monoclinic Cd2SiO4 (cadmium orthosilicate) (C2/m)
functional: SevenNet-l3i5+D3(BJ) (machine-learned potential)
E_form: -1.63 eV/atom

tetragonal Hg2Cd2MgSe5 (I-4m2), -2.4% uniaxial deformation along [110]
functional: PBEsol
remark: doubtful: the gap is so narrow that the bands may be crossed or inverted
computed E_g: 0.02 eV